BaCa$_3$Pd (space group No. 194)
functional: vdW-DF2
remark: doubtful: it includes the strain energy of another functional's geometry
E$_{form}$: -0.38 eV/atom

AsGaIn$_5$PSb$_4$ (space group No. 8)
functional: PET-MAD-S 1.6 (machine-learned potential)
E$_{form}$: -0.26 eV/atom

Cu3Ge (space group P63/mmc)
functional: r2SCAN+rVV10
E$_{form}$: 0.01 eV/atom

Bi$_2$PdY$_6$ (space group No. 189)
functional: PET-MAD-S 1.6 (machine-learned potential)
E$_{form}$: -0.73 eV/atom

CuNi$_3$ (space group No. 44)
functional: DFT-PBEsol
E$_{form}$: 0.04 eV/atom

Mg2AgPd3Al4 (space group P1)
functional: SOGGA
E$_{form}$: -0.48 eV/atom

NaBa2O6I (space group Fm-3m)
functional: DFT-PBEsol
E$_{form}$: -1.93 eV/atom

BeZn2CdSeTe3 (space group Cm)
functional: DFT-r2SCAN
E$_{form}$: -0.55 eV/atom

Hf$_4$NiPd$_7$Sn$_4$ (space group No. 215)
functional: DFT-HSE06
E$_{form}$: -0.84 eV/atom

CaIn$_2$LaPt$_4$ (space group No. 187)
functional: r2SCAN+SOC
remark: doubtful: it includes the strain energy of another functional's geometry
E$_{form}$: -0.88 eV/atom

CdF$_6$NiRb$_2$ (space group No. 225)
functional: DFT-HSE06
remark: not the ground state
E$_{form}$: -2.62 eV/atom

YZn$_9$Zr$_2$ (space group No. 166)
functional: vdW-DF3-opt1
remark: doubtful: it includes the strain energy of another functional's geometry
E$_{form}$: -0.33 eV/atom